- rhombohedral BaBi2Ga2O7 [R32, no. 155]: DFT-PBEsol (remark: doubtful) directionally averaged hole effective mass (harmonic mean) 1.349 m_e
- trigonal Ga3Se2S [P3m1, no. 156]: SG4 directionally averaged hole effective mass (harmonic mean) 0.302 m_e
- monoclinic C7H4F2Se [P21/m, no. 11]: HSE06+D3(BJ) (remark: doubtful) directionally averaged hole effective mass (harmonic mean) 0.906 m_e
- tetragonal Be4CdTe5 [I-4m2, no. 119]: DFT-PBEsol directionally averaged hole effective mass (harmonic mean) 0.312 m_e, Hill-averaged shear modulus G_H 31.32 GPa, modulus of elasticity (Hill average) 79.17 GPa, C11 102.7 GPa, C12 21.52 GPa